Task: estimate the PBEsol result for a neutral B interstitial in WGe2 in I4/mmm (27-atom cell, W-rich).
Answer: formation enthalpy 3.50 eV

Task: estimate the r2SCAN result for the (010) surface of W3MoSi8 in Cmmm (7.8 Å film).
Answer: surface energy σ 2.57 J m⁻²